hybrid DFT (HSE06) run on CdF2, sheet, +2% biaxial strain in its plane finished: computed VBM–CBM gap = 5.81 eV
PBE+D3(BJ) run on ZrSnTe [P4/nmm] finished: shear modulus (VRH average) = 60.51 GPa, E_VRH = 148.9 GPa, C11 = 151.7 GPa, C12 = 76.02 GPa, C13 = 46.38 GPa, C33 = 186.2 GPa
HSEsol run on HfSSe [P3m1] finished: computed minimum direct band gap = 2.307 eV
r2SCAN+rVV10 run on Ba2ZrGeO6 [Amm2], on the lattice of Pb2ZrGeO6 (remark: doubtful) finished: CBM effective mass = 0.60 m₀
DFT (PBEsol) run on GaBP2 [P3m1] finished: V/N = 15.6 Å³ per atom
PET-OMAD-S (machine-learned potential) run on Li2NbSbSe6 [R-3] finished: bulk modulus K = 41 GPa
DFT (r2SCAN) run on CdHg4Te5 [Imm2] finished: bulk modulus K = 40 GPa
DFT (r2SCAN) run on Ga3AlP4 [P3m1], on the lattice of Ga3AlAs4 finished: average nearest-neighbor distance = 2.452 angstrom, mean distance between the phosphorus site and the 4 closest atoms = 2.456 angstrom
LDA (VWN) run on SnZrS2 [R-3m] finished: density of electronic states g(E) within roughly 0.2 eV on either side of the Fermi level = 0.568 states/eV per atom, mean carrier speed at the Fermi energy = 5.433 10⁵ m/s
PBE+D4 run on aluminum phosphate tridymite [P63mc], +2.4% biaxial strain in the (0001) plane finished: computed minimum direct band gap = 5.258 eV
MACE-MPA-0 (machine-learned potential) run on HfZr2CN2 [P3m1] finished: V/N = 12.3 Å³ per atom
PBE+U run on Sr3CrO4F [I4/mcm] finished: net spin moment = 0.00 μB per atom
PBE+D3 run on In2Ga3P5 [C2], on the lattice of In2Ga3As5 (remark: doubtful: the gap is so narrow that the bands may be inverted) finished: CBM effective mass = 0.02 m₀
SevenNet-0 (machine-learned potential) run on AgPt3Au2 [C2], -0.8% biaxial strain in the (001) plane finished: V/N = 16.7 Å³ per atom
DFT (PBEsol) run on titanium monosulfide (TiS) [P63mc] finished: density = 3.653 g/cm3, average nearest-neighbor distance = 2.315 angstrom, unit cell dimension a = 3.427 angstrom, cell length c = 7.146 angstrom, closest interatomic contact involving titanium = 2.315 angstrom; vs observed: TiS (hexagonal, P63/mmc): density 4.46 g/cm³ (theoretical density)
DFT (LDA) run on HfMoNbS6 [P3m1] finished: density of electronic states g(E) within roughly 0.2 eV on either side of the Fermi level = 0.404 states/eV per atom